[DFT-HSE06] Ca3GeSiSr (Pm): E_mix (ref. SrCa3Ge2 and SrCa3Si2, both Pmc21) = 0.147 meV/atom